Calculated properties

## Si2N2O (Cmc21)
HSE06@PBE results
computed bandgap energy: 6.65 eV

## spinel Sn3N4 (Fd-3m)
HSE06@PBE results
computed bandgap energy: 1.21 eV
lab value: band gap 1.55 eV (γ, spinel)